YTa2N4 (space group Cmcm, no. 63) was studied in DFT-PBEsol, where its density of states within about 0.4 eV of the Fermi level equals 0.165 states/eV per atom.

The Ni_Si× defect (9-fold site) in MoNi2Si3 (space group Pmc2_1, no. 26) (24-site supercell) was studied in AM05, where its density of states within about 0.4 eV of the Fermi level equals 0.508 states/eV per atom.

Within SCAN, the Pb_Al defect in Ba2Mg3Al (space group R-3m, no. 166) (1 out of 4) is found to have a density of states within about 0.4 eV of the Fermi level of 0.755 states/eV per atom.

I substituting for Te in Nb5Te (space group C2/m) (1 in 4) was studied in DFT-PBEsol, where its density of states within about 0.4 eV of the Fermi level equals 0.815 states/eV per atom.

Within DFT-PBEsol, the Zn_Co defect in CoNiCu2 (space group P-6m2, no. 187) (12.5% Zn doping) is found to have a density of states within about 0.4 eV of the Fermi level of 1.004 states/eV per atom, a spin polarisation near the Fermi level of -33.03 %, a net spin moment of the cell of 10.96 μB and a largest spin moment on one atom of 1.606 μB.

The Va_Zr× defect (next to 3 C and 3 N) in Zr7C2N5 (space group P-1, no. 2) (28-site supercell) was studied in DFT (r2SCAN), where its density of states within about 0.4 eV of the Fermi level equals 0.218 states/eV per atom.

Within r2SCAN+SOC, the Nb_Ta defect (site 2 of 4) in Ta4WC2N3 (space group P3m1, no. 156) (1 out of 16) is found to have a density of states within about 0.4 eV of the Fermi level of 0.273 states/eV per atom.

Within DFT-PBEsol, the Ga_B defect in Rh6BSn4 (space group P6_3/mmc, no. 194) (1 out of 4) is found to have a density of states within about 0.4 eV of the Fermi level of 0.322 states/eV per atom.

The Zr_Hf defect in MgHf2Ni9 (space group P4/mmm, no. 123) (1 out of 8) was studied in SCAN+rVV10, where its density of states within about 0.4 eV of the Fermi level equals 0.576 states/eV per atom, its spin polarisation near the Fermi level equals -36.62 %, its net spin moment of the cell equals 5.055 μB and its largest spin moment on one atom equals 0.552 μB.

Within BEEF-vdW, the N_S defect (site 1 of 4) in 6R-TaS2 (1 out of 16) (remark: doubtful: the cells may differ in a second way, such as a distortion that only some of them made, so their differences needn't come from the stated change) is found to have a density of states within about 0.4 eV of the Fermi level of 0.497 states/eV per atom.

Within hybrid DFT (HSE06), a neutral Pd vacancy (next to 4 Cu, 2 Hf and 6 Pd) in HfPd5Cu2 (space group C2/m) (32-atom cell) is found to have a density of states within about 0.4 eV of the Fermi level of 0.221 states/eV per atom.

Within DFT-PBEsol, YNi2In (space group P6_3/mmc, no. 194) is found to have a density of states within about 0.4 eV of the Fermi level of 0.681 states/eV per atom.

Within HSE03, In substituting for Pt in L12 Pt3Sn (space group Pm-3m) (1 in 24) is found to have a density of states within about 0.4 eV of the Fermi level of 0.273 states/eV per atom.

The In_Sn defect (site 1 of 2) in Cd3Sn4HgTe8 (space group C2/m, no. 12) (1 out of 8) was studied in DFT (LDA), where its density of states within about 0.4 eV of the Fermi level equals 0.311 states/eV per atom.

The Si_i× defect in SrRh6Ge3Si (space group P-6m2, no. 187) (33-site supercell) was studied in DFT (r2SCAN), where its density of states within about 0.4 eV of the Fermi level equals 0.352 states/eV per atom.

Within DFT-PBEsol, the Mn_Ti defect in ZrTiAs2 (space group P6_3mc, no. 186) (1 out of 8) is found to have a density of states within about 0.4 eV of the Fermi level of 0.469 states/eV per atom, a spin polarisation near the Fermi level of 8.88 %, a net spin moment of the cell of 3.791 μB and a largest spin moment on one atom of 3.364 μB.

Within DFT-PBEsol, the Pd_Mo defect in α-MoB2 (space group P6/mmm, no. 191) (6.25% Pd doping) is found to have a density of states within about 0.4 eV of the Fermi level of 0.448 states/eV per atom.

Within TASK, the Bi_Sn defect (6-fold site) in Sn4SbP2 (space group R-3m, no. 166) (1 out of 16) is found to have a density of states within about 0.4 eV of the Fermi level of 0.257 states/eV per atom.

Within DFT (r2SCAN), the Sn_Al defect in Pt2PdAl (space group Fmmm, no. 69) (1 out of 8) is found to have a density of states within about 0.4 eV of the Fermi level of 0.516 states/eV per atom.

Within DFT (r2SCAN), Ni3In7 (space group Im-3m, no. 229) is found to have a density of states within about 0.4 eV of the Fermi level of 0.275 states/eV per atom.

The Al_Si defect (next to 3 Ge, 2 Si and 5 W) in W4Ge3Si5 (space group Amm2, no. 38) (5% Al doping) was studied in DFT (r2SCAN), where its density of states within about 0.4 eV of the Fermi level equals 0.182 states/eV per atom.

Within DFT-PBEsol, the Rh_Zn× defect in Rh4CuZnGa2 (space group P4/mmm, no. 123) (32-site supercell) is found to have a density of states within about 0.4 eV of the Fermi level of 0.753 states/eV per atom.

Ga substituting for Au in Ca4AuAg2In (space group R-3m) (1 in 4) was studied in HSE12, where its density of states within about 0.4 eV of the Fermi level equals 0.424 states/eV per atom.

The Ga_Al defect in LaNiAl (space group P2_1/c, no. 14) (1 out of 8) was studied in optPBE-vdW, where its density of states within about 0.4 eV of the Fermi level equals 0.709 states/eV per atom.